We ran PET-MAD-S 1.6 (machine-learned potential) on cubic strontium titanium oxide (biaxially strained by +2% in the (001) plane, cell otherwise fixed) and found that its energy relative to the unstrained structure is 11.92 meV per atom and its average in-plane stress (tensile positive) is 7.623 GPa.

When BaPbHf2O6 (Pmm2) is calculated with DFT (PBEsol), the directionally averaged hole effective mass (harmonic mean) is 0.680 m0.